DFT results

- ZrTi2O (Cmmm): DFT-r2SCAN heat of formation -1.56 eV/atom